Computed values

TiPd5Cu2 intermetallic (space group I4/mmm), (100) facet, 9.8 Å film / r2SCAN meta-GGA / mean distance to the nearest neighbour 2.591 Å / distance between the film's outermost nuclei 8.008 Å / shortest distance between two atoms 2.529 Å
iridium germanide Ir3Ge (space group I4/mcm), (101) facet, 4.4 Å film / r2SCAN meta-GGA / mean distance to the nearest neighbour 2.494 Å / distance between the film's outermost nuclei 2.888 Å / shortest distance between two atoms 2.481 Å